First-principles data

With PET-OMAD-S (machine-learned potential), we obtain for rhombohedral K3AuSeS (R3c, #161) a Hill-averaged shear modulus GH of 8.44 GPa, an aggregate Young's modulus Y (VRH) of 22.09 GPa, a highest phonon frequency at q = 0 for the cell used in the calculation of 338.3 cm^-1, an E_mix (ref. K3AuSe2 and K3AuS2, both R-3c) of 1.737 meV atom⁻¹, a νH of 0.308 and a longitudinal wave speed cL in a polycrystal of 2.898 km/s.
With WC, we obtain for BaPbSe2 (P4/mmm) a Hill-averaged shear modulus GH of 23.84 GPa, an aggregate Young's modulus Y (VRH) of 61.30 GPa, an elastic stiffness c11 of 80.05 GPa, an elastic stiffness c12 of 48.45 GPa and an elastic stiffness c13 of 13.50 GPa.
With GGA-PBEsol, we obtain for Cd3HgF8 (Pm) a Hill-averaged shear modulus GH of 22.28 GPa, an aggregate Young's modulus Y (VRH) of 60.62 GPa, a highest phonon frequency at q = 0 for the cell used in the calculation of 389.8 cm^-1, an E_mix (ref. HgF2 and CdF2, both Pnma) of 1.210 meV atom⁻¹, a νH of 0.361 and a longitudinal wave speed cL in a polycrystal of 3.626 km/s.
With PET-OMat-S (machine-learned potential), we obtain for rhombohedral Y2IrNi3 intermetallic (R-3m, #166) a Hill-averaged shear modulus GH of 54.60 GPa, an aggregate Young's modulus Y (VRH) of 144.0 GPa, an elastic stiffness c11 of 206.2 GPa, an elastic stiffness c12 of 97.61 GPa, an elastic stiffness c13 of 91.01 GPa and an elastic stiffness c33 of 222.4 GPa.
With PET-MAD-S 1.6 (machine-learned potential), we obtain for orthorhombic ordered In0.2Al0.8N (Imm2, #44) a Hill-averaged shear modulus GH of 113.1 GPa, an aggregate Young's modulus Y (VRH) of 282.2 GPa, a νH of 0.248, an estimated Vickers hardness (empirical correlation) of 17.07 GPa, a longitudinal wave speed cL in a polycrystal of 8.871 km/s and a transverse acoustic velocity vT in polycrystalline form of 5.135 km/s.
With MACE-MPA-0 (machine-learned potential), we obtain for tetragonal Zr3CuZn2 intermetallic (P4/mmm, #123) a Hill-averaged shear modulus GH of 39.71 GPa, an aggregate Young's modulus Y (VRH) of 105.5 GPa, an elastic stiffness c11 of 127.0 GPa, an elastic stiffness c12 of 90.99 GPa, an elastic stiffness c13 of 90.80 GPa and an elastic stiffness c33 of 125.2 GPa.
Calculations on rhombohedral Zr2Ir3Al2 intermetallic (R-3m, #166) with PET-OMat-S (machine-learned potential) yield a Hill-averaged shear modulus GH of 48.68 GPa, an aggregate Young's modulus Y (VRH) of 133.1 GPa, an elastic stiffness c11 of 263.5 GPa, an elastic stiffness c12 of 130.5 GPa, an elastic stiffness c13 of 119.0 GPa and an elastic stiffness c33 of 243.9 GPa.
Calculations on tetragonal BeZnTe2 (beryllium zinc telluride) (I-42d, #122) with PET-OMat-S+D3(BJ) (machine-learned potential) yield a Hill-averaged shear modulus GH of 30.79 GPa, an aggregate Young's modulus Y (VRH) of 77.72 GPa, an energy difference ΔE with respect to the P-4m2 phase of -14.91 meV atom⁻¹, a νH of 0.262, a longitudinal wave speed cL in a polycrystal of 4.157 km/s and a transverse acoustic velocity vT in polycrystalline form of 2.360 km/s.
With MACE-MPA-0 (machine-learned potential), we obtain for rhombohedral In3Sn2PbSb3 (indium tin lead antimonide) (R3, #146) a Hill-averaged shear modulus GH of 11.50 GPa, an aggregate Young's modulus Y (VRH) of 30.39 GPa, a highest phonon frequency at q = 0 for the cell used in the calculation of 110.8 cm^-1, an E_mix (ref. InSnSb and InPbSb, both P3m1) of 4.291 meV atom⁻¹, a νH of 0.321 and a longitudinal wave speed cL in a polycrystal of 2.512 km/s.
Calculations on Ba4Cu2Sb3P (Cm) with PET-MAD-S 1.6 (machine-learned potential) yield a Hill-averaged shear modulus GH of 19.86 GPa, an aggregate Young's modulus Y (VRH) of 50.19 GPa, a νH of 0.264, a longitudinal wave speed cL in a polycrystal of 3.383 km/s, a transverse acoustic velocity vT in polycrystalline form of 1.916 km/s and an elastic-constant Debye temperature TD of 197.9 K.
With MACE-MPA-0 (machine-learned potential), we obtain for trigonal CrTiSiC3 (P3m1, #156) a Hill-averaged shear modulus GH of 64.29 GPa, an aggregate Young's modulus Y (VRH) of 168.3 GPa, an elastic stiffness c11 of 256.2 GPa, an elastic stiffness c12 of 109.3 GPa, an elastic stiffness c13 of 82.03 GPa and an elastic stiffness c33 of 261.3 GPa.
With GGA-PBEsol, we obtain for monoclinic AgIn2Ga intermetallic (Cm, #8) a Hill-averaged shear modulus GH of 13.63 GPa, an aggregate Young's modulus Y (VRH) of 37.90 GPa, a Drude plasma energy ħω_p averaged over directions of 8.014 eV, a direction-averaged ρλ of 9.617 10⁻¹⁶ Ω m², a νH of 0.390 and a longitudinal wave speed cL in a polycrystal of 3.074 km/s.
With PET-OMat-S (machine-learned potential), we obtain for Ba5S4Se (C2/m) a Hill-averaged shear modulus GH of 23.33 GPa, an aggregate Young's modulus Y (VRH) of 58.60 GPa, a νH of 0.256, a longitudinal wave speed cL in a polycrystal of 4.059 km/s, a transverse acoustic velocity vT in polycrystalline form of 2.324 km/s and an elastic-constant Debye temperature TD of 236.4 K.
Calculations on rhombohedral Hg2Cd3S2Te3 (R3m, #160) with PET-OMat-S (machine-learned potential) yield a Hill-averaged shear modulus GH of 13.17 GPa, an aggregate Young's modulus Y (VRH) of 35.45 GPa, an elastic stiffness c11 of 60.30 GPa, an elastic stiffness c12 of 28.64 GPa, an elastic stiffness c13 of 25.04 GPa and an elastic stiffness c33 of 67.36 GPa.
Calculations on tetragonal CuTlSe2 (copper thallium selenide) (P-4m2, #115) with r2SCAN meta-GGA yield a Hill-averaged shear modulus GH of 18.08 GPa, an aggregate Young's modulus Y (VRH) of 48.79 GPa, an elastic stiffness c11 of 81.38 GPa, an elastic stiffness c12 of 34.13 GPa, an elastic stiffness c13 of 47.32 GPa and an elastic stiffness c33 of 66.27 GPa.
Calculations on cubic HfMoZn4 intermetallic (F-43m, #216) with SevenNet-0 (machine-learned potential) yield a Hill-averaged shear modulus GH of 40.27 GPa, an aggregate Young's modulus Y (VRH) of 110.2 GPa, an elastic stiffness c11 of 186.7 GPa, an elastic stiffness c12 of 114.5 GPa, an elastic stiffness c44 of 43.33 GPa and a νH of 0.367.
Calculations on trigonal TiAs2O6H2 (P-3, #147) with SevenNet-0+D3(BJ) (machine-learned potential) yield a Hill-averaged shear modulus GH of 19.59 GPa, an aggregate Young's modulus Y (VRH) of 42.41 GPa, an elastic stiffness c11 of 86.20 GPa, an elastic stiffness c12 of -3.66 GPa, an elastic stiffness c13 of 10.32 GPa and an elastic stiffness c33 of 9.86 GPa.
Calculations on tetragonal AgGa3As2Se2 (P-4m2, #115) with GGA-PBEsol yield a Hill-averaged shear modulus GH of 27.34 GPa, an aggregate Young's modulus Y (VRH) of 71.78 GPa, an elastic stiffness c11 of 108.4 GPa, an elastic stiffness c12 of 30.16 GPa, an elastic stiffness c13 of 51.07 GPa and an elastic stiffness c33 of 93.92 GPa.
Calculations on monoclinic Na2HfZr3N6 (sodium hafnium zirconium nitride) (Cm, #8) with GGA-PBEsol yield a Hill-averaged shear modulus GH of 88.17 GPa, an aggregate Young's modulus Y (VRH) of 218.4 GPa, a highest phonon frequency at q = 0 for the cell used in the calculation of 659.2 cm^-1, an E_mix (ref. NaHf2N3 and NaZr2N3, both P-3m1) of 0.542 meV atom⁻¹, a νH of 0.239 and a longitudinal wave speed cL in a polycrystal of 6.352 km/s.
With DFT-LDA, we obtain for monoclinic CaSnCl4 (calcium tin chloride) (C2/m, #12) a Hill-averaged shear modulus GH of 10.98 GPa, an aggregate Young's modulus Y (VRH) of 28.50 GPa and a νH of 0.298.
Calculations on hexagonal HfSe (hafnium selenide) (P-6m2, #187) with PET-OMAD-S (machine-learned potential) yield a Hill-averaged shear modulus GH of 91.12 GPa, an aggregate Young's modulus Y (VRH) of 223.8 GPa, an elastic stiffness c11 of 216.1 GPa, an elastic stiffness c12 of 77.52 GPa, an elastic stiffness c13 of 96.07 GPa and an elastic stiffness c33 of 277.8 GPa.
Calculations on orthorhombic Sc2S2Se (Immm, #71) with PET-MAD-S 1.6 (machine-learned potential) yield a Hill-averaged shear modulus GH of 38.56 GPa, an aggregate Young's modulus Y (VRH) of 94.17 GPa, a νH of 0.221, a longitudinal wave speed cL in a polycrystal of 5.643 km/s, a transverse acoustic velocity vT in polycrystalline form of 3.377 km/s and an elastic-constant Debye temperature TD of 391.8 K.
Calculations on Ca2Bi2O7 (C2/m) with GGA-PBEsol yield a Hill-averaged shear modulus GH of 21.32 GPa, an aggregate Young's modulus Y (VRH) of 58.05 GPa, a νH of 0.361, a longitudinal wave speed cL in a polycrystal of 4.301 km/s and a transverse acoustic velocity vT in polycrystalline form of 2.004 km/s.
Calculations on RuCuAl6 (Fm-3m) with GGA-PBEsol yield a Hill-averaged shear modulus GH of 29.09 GPa, an aggregate Young's modulus Y (VRH) of 81.13 GPa, an elastic stiffness c11 of 206.7 GPa, an elastic stiffness c12 of 88.84 GPa, an elastic stiffness c44 of 17.37 GPa and a νH of 0.395.